Computed values

At the r2SCAN level, VRhIr2 (Ama2) shows a rigidity modulus of 180 GPa, a tensile modulus of 456 GPa, a negative ratio of transverse to axial strain of 0.27, a density ρ of 16.4 g cm⁻³, a bulk modulus of 326 GPa and a Ranganathan–Ostoja-Starzewski anisotropy index of 0.15.